Mg2HfTi2CN4 (space group R3m) / GGA-PBEsol / ΔEf: -1.32 eV atom⁻¹